Relaxed structures from a DFT study of P(CH3)2 adsorbed on Al/Cu-terminated η2-CuAl(001) (axes b < c < a)

They can include metastable forms and reference structures, such as a clean host or a free molecule. Learned potentials proposed many of the starting structures, and made any amorphous part.

A slab (Al60C2Cu55H6P), relaxed in rev-vdW-DF2 with the first 80 atoms held:
124
Lattice="11.861 0 0 -5.7262 10.3872 0 0 0 27.5" pbc="T T F"
Al 3.222 1.439 6
Cu 5.719 1.651 6.026
Al -0.295 3.516 6
Cu 2.202 3.728 6.026
Al 8.048 5.594 6
Cu -1.315 5.806 6.026
Al 4.531 7.671 6
Cu 7.028 7.883 6.026
Al 1.013 9.749 6
Cu 3.511 9.961 6.026
Al 8.217 1.863 6.053
Al 4.699 3.94 6.053
Al 1.182 6.018 6.053
Al -2.335 8.095 6.053
Al 6.008 10.173 6.053
Cu 1.074 1.818 7.314
Cu 9.417 3.895 7.314
Cu 5.9 5.973 7.314
Cu 2.382 8.05 7.314
Cu -1.135 10.128 7.314
Cu 10.333 1.429 7.399
Cu 6.815 3.507 7.399
Cu 3.298 5.584 7.399
Cu -0.219 7.662 7.399
Cu -3.737 9.739 7.399
Al 5.745 1.694 8.638
Al 2.228 3.772 8.638
Al -1.29 5.849 8.638
Al 7.054 7.926 8.638
Al 3.536 10.004 8.638
Al 2.954 0.985 8.86
Al -0.563 3.063 8.86
Al 7.78 5.14 8.86
Al 4.263 7.217 8.86
Al 0.745 9.295 8.86
Al 0.163 0.276 9.083
Al 8.507 2.353 9.083
Al 4.989 4.431 9.083
Al 1.472 6.508 9.083
Al -2.046 8.586 9.083
Cu 7.436 0.541 10.321
Cu 3.919 2.618 10.321
Cu 0.401 4.696 10.321
Cu -3.116 6.773 10.321
Cu 5.227 8.851 10.321
Cu 4.834 0.152 10.406
Cu 1.317 2.229 10.406
Cu -2.201 4.307 10.406
Cu 6.143 6.384 10.406
Cu 2.625 8.462 10.406
Al 9.552 0.107 11.668
Cu 0.189 0.319 11.694
Al 2.686 0.531 11.72
Al 6.035 2.185 11.668
Cu 8.532 2.397 11.694
Al -0.832 2.608 11.72
Al 2.517 4.262 11.668
Cu 5.015 4.474 11.694
Al 7.512 4.686 11.72
Al -1 6.34 11.668
Cu 1.497 6.551 11.694
Al 3.995 6.763 11.72
Al -4.518 8.417 11.668
Cu -2.02 8.629 11.694
Al 0.477 8.841 11.72
Cu 7.404 0.486 12.982
Cu 3.886 2.564 12.982
Cu 0.369 4.641 12.982
Cu -3.148 6.718 12.982
Cu 5.195 8.796 12.982
Cu 4.802 0.097 13.067
Cu 1.284 2.175 13.067
Cu -2.233 4.252 13.067
Cu 6.111 6.33 13.067
Cu 2.593 8.407 13.067
Al 0.214 0.362 14.305
Al 8.557 2.44 14.305
Al 5.04 4.517 14.305
Al 1.523 6.595 14.305
Al -1.995 8.672 14.305
Al 5.782 1.754 14.537
Al 2.272 3.839 14.536
Al -1.228 5.92 14.512
Al 3.581 10.071 14.526
Al 7.048 7.966 14.58
Al 2.984 1.041 14.728
Al 7.825 5.147 14.719
Al -0.533 3.11 14.756
Al 4.258 7.283 14.757
Al 0.772 9.339 14.763
Cu -2.893 7.17 16.034
Cu -3.786 9.607 15.991
Cu 10.24 1.289 16.069
Cu 6.726 3.365 16.072
Cu 3.232 5.448 16.08
Cu -0.342 7.539 16.102
Cu 7.674 0.962 16.185
Cu 4.188 3.058 16.188
Cu 0.666 5.135 16.176
Cu 5.514 9.284 16.216
Al 0.595 0.986 17.073
Al 8.92 3.069 17.119
Al 5.446 5.188 17.135
Al 1.893 7.221 17.115
Cu 3.039 1.12 17.216
Cu 7.876 5.301 17.211
Al 5.464 1.224 17.279
Cu -0.474 3.218 17.258
Al 2.004 3.375 17.304
Al -1.532 5.476 17.258
Cu 4.388 7.385 17.275
Cu 0.795 9.42 17.285
Al 3.301 9.61 17.303
Al 6.926 7.637 17.541
Al -1.754 9.139 17.474
P -3.333 8.42 19.224
H 1.58 0.286 19.764
H -2.585 6.204 19.953
C -3.871 9.784 20.349
C -2.86 7.136 20.466
H -4.739 9.46 20.943
H -3.049 10.06 21.027
H -3.707 6.929 21.137
H -2.002 7.485 21.06

A slab (Al60C2Cu55H6P), relaxed in rev-vdW-DF2 with the first 80 atoms held:
124
Lattice="11.861 0 0 -5.7262 10.3872 0 0 0 27.5" pbc="T T F"
Al 3.222 1.439 6
Cu 5.719 1.651 6.026
Al -0.295 3.516 6
Cu 2.202 3.728 6.026
Al 8.048 5.594 6
Cu -1.315 5.806 6.026
Al 4.531 7.671 6
Cu 7.028 7.883 6.026
Al 1.013 9.749 6
Cu 3.511 9.961 6.026
Al 8.217 1.863 6.053
Al 4.699 3.94 6.053
Al 1.182 6.018 6.053
Al -2.335 8.095 6.053
Al 6.008 10.173 6.053
Cu 1.074 1.818 7.314
Cu 9.417 3.895 7.314
Cu 5.9 5.973 7.314
Cu 2.382 8.05 7.314
Cu -1.135 10.128 7.314
Cu 10.333 1.429 7.399
Cu 6.815 3.507 7.399
Cu 3.298 5.584 7.399
Cu -0.219 7.662 7.399
Cu -3.737 9.739 7.399
Al 5.745 1.694 8.638
Al 2.228 3.772 8.638
Al -1.29 5.849 8.638
Al 7.054 7.926 8.638
Al 3.536 10.004 8.638
Al 2.954 0.985 8.86
Al -0.563 3.063 8.86
Al 7.78 5.14 8.86
Al 4.263 7.217 8.86
Al 0.745 9.295 8.86
Al 0.163 0.276 9.083
Al 8.507 2.353 9.083
Al 4.989 4.431 9.083
Al 1.472 6.508 9.083
Al -2.046 8.586 9.083
Cu 7.436 0.541 10.321
Cu 3.919 2.618 10.321
Cu 0.401 4.696 10.321
Cu -3.116 6.773 10.321
Cu 5.227 8.851 10.321
Cu 4.834 0.152 10.406
Cu 1.317 2.229 10.406
Cu -2.201 4.307 10.406
Cu 6.143 6.384 10.406
Cu 2.625 8.462 10.406
Al 9.552 0.107 11.668
Cu 0.189 0.319 11.694
Al 2.686 0.531 11.72
Al 6.035 2.185 11.668
Cu 8.532 2.397 11.694
Al -0.832 2.608 11.72
Al 2.517 4.262 11.668
Cu 5.015 4.474 11.694
Al 7.512 4.686 11.72
Al -1 6.34 11.668
Cu 1.497 6.551 11.694
Al 3.995 6.763 11.72
Al -4.518 8.417 11.668
Cu -2.02 8.629 11.694
Al 0.477 8.841 11.72
Cu 7.404 0.486 12.982
Cu 3.886 2.564 12.982
Cu 0.369 4.641 12.982
Cu -3.148 6.718 12.982
Cu 5.195 8.796 12.982
Cu 4.802 0.097 13.067
Cu 1.284 2.175 13.067
Cu -2.233 4.252 13.067
Cu 6.111 6.33 13.067
Cu 2.593 8.407 13.067
Al 0.214 0.362 14.305
Al 8.557 2.44 14.305
Al 5.04 4.517 14.305
Al 1.523 6.595 14.305
Al -1.995 8.672 14.305
Al 5.791 1.756 14.525
Al 2.299 3.855 14.488
Al 7.089 8.003 14.521
Al 3.578 10.073 14.535
Al -1.275 5.895 14.562
Al 7.773 5.201 14.734
Al 2.978 1.051 14.759
Al -0.494 3.115 14.843
Al 4.287 7.268 14.76
Al 0.778 9.346 14.764
Cu 10.269 1.286 16.079
Cu 6.735 3.365 16.058
Cu 0.633 5.111 16.113
Cu 3.217 5.436 16.086
Cu -0.297 7.515 16.082
Cu -3.813 9.605 16.057
Cu 7.71 0.984 16.193
Cu 4.194 3.046 16.165
Cu -2.863 7.234 16.162
Cu 5.49 9.274 16.175
Al 8.975 3.133 17.044
Al 5.433 5.146 17.118
Al 1.898 7.216 17.115
Al -1.618 9.305 17.125
Al 0.588 0.944 17.167
Al 2.011 3.366 17.227
Cu 7.899 5.301 17.231
Cu 3.055 1.136 17.267
Al 5.527 1.307 17.309
Cu 4.361 7.364 17.271
Al 6.838 7.535 17.313
Cu 0.846 9.451 17.27
Al 3.317 9.614 17.315
Cu -0.432 3.163 17.439
Al -1.499 5.643 17.464
P -0.695 4.438 19.317
H 1.56 5.332 19.629
H 8.982 3.753 20.155
C 0.768 4.976 20.303
C -1.911 3.98 20.625
H 1.162 4.132 20.889
H 0.488 5.791 20.987
H -1.562 3.09 21.168
H -2.048 4.809 21.335
